Compound; Symmetry; System; Functional; Remark; Result
β-Si3N4; -; O(N)-B(Si), 3-coordinate N site, mean N–Si bond length 1.73 Å, spin-only moments 0 μB (charge 0) and 1 μB (charge -1); DFT (r2SCAN); "one charge is never the lowest (negative U); such values missed their lab check"; "relaxation energy in charge state 0, from the equilibrium geometry of charge state -1 1.44 eV; HR factor, q = 0, starting at the q = -1 geometry 19; effective vibrational energy ħΩ of the charge 0 state along the 0/-1 configuration coordinate 72 meV; effective vibrational energy ħΩ of the charge -1 state along the 0/-1 configuration coordinate 63 meV; free-to-bound emission linewidth at 0 K (hole capture in charge state -1) 0.86 eV"
HfZrO4; Pc, no. 7; H(i)-Al(Zr), polar orthorhombic phase, Hf and Zr in alternate (001) planes, charge +1, spin 1/2, about C1 symmetry, nucleus: O with 1 Zr at 2.04 Å, 1 Hf at 2.11 Å and 1 O at 2.28 Å, with the most spin; r2SCAN on HSE06 geometries; a lower, rearranged state exists; "¹⁷O quadrupole coupling constant -9.32 MHz; net spin within the atom's Voronoi cell 0.564 electrons"
diamond-structure Si (Fd-3m) in which Ti replaces 1.56% of the atoms (N_Ti = 7.7×10²⁰ cm⁻³); -; periodic neutral impurities, r2SCAN lattice of the undoped host, spin-orbit coupling neglected; TASK on r2SCAN geometries; not checked against measurements; "mean height above the valence-band top of the Ti d level resonant with the conduction band 1.65 eV; E_bottom(Ti d level in CB) − EV 1.01 eV; upper edge of the Ti d level in the conduction band relative to the VBM 2.40 eV; electron filling of the titanium d level resonant with the conduction band 0.0 %; Ti weight (Ti d level in CB) 53 %"
regular Si–O bond, near-interface, SiO2 on Si0.75Ge0.25(001), strained to Si; -; 0.8 Å into the amorphous SiO2 from interface 1, total charge 0, reaction: among the atoms of Si-O + HCl, a step that breaks Cl-H and forms Si-Cl and O-H; hybrid DFT (HSE06); "one path at one site in one model; a more direct path may be much lower; not checked against measurements"; "energy barrier from the initial state to the transition state 1.28 eV; energy of the transition state relative to the final state 0.10 eV"
rearranged bare-surface C54-TiSi2(001) with 11.5 I atoms per nm² adsorbed; -; reaction 1/2 I2(g) → I(surface), A = 1.57 nm² per surface cell; RPBE//r2SCAN+rVV10; "not checked against measurements; a rebuilt layer, which a real surface needn't reach"; "mean reaction energy between zero coverage and this coverage -0.73 eV; average reaction energy from 7.7 per nm² to this coverage -0.23 eV"
hydroxyl-terminated beta-Ga2O3 (010) surface carrying 5.8 OH/nm² at terminal sites and 5.8 OH/nm² at bridging sites; -; "N atom (in H3N2; bonded to H and N, and to Ga of the surface; accepting an H bond from O) of the adsorbed product of the step OH* + N2H4 → NHNH2* + H2O, 0.73 nm⁻² coverage"; HSE06 ΔSCF on r2SCAN+rVV10 geometries; "its lab check passed, but had no case like this; the product may have lower forms"; binding energy Eb of the nitrogen 1s level with respect to the vacuum level of the surface without adsorbates (calibrated to one measured line) 403.72 eV
CoCl2(10-14) with one added CoCl2 unit; -; reaction Co* + 2 Cl* + THF(g) → CoCl2(THF)(g) at the added Co atom (originally bonded to 4 Cl), 1.49 nm² cell; RPBE//r2SCAN+rVV10; "not checked against measurements; its electronic state is in doubt"; net reaction energy per atom removed -0.20 eV
Si–Si bond scission in SiH(OH)2-SiH3 (Si cluster model) by aqueous F⁻ in the presence of NH4⁺; -; 3 extra explicit H2O, [preassociated etchant] = 1 M, associative alternative to the lowest-energy path found; ωB97M-V/C-PCM//B3LYP-D4; this method missed its lab check; Gibbs free energy barrier at 25 °C (largest rise from the reactants or any preceding minimum) 45.4 kJ mol⁻¹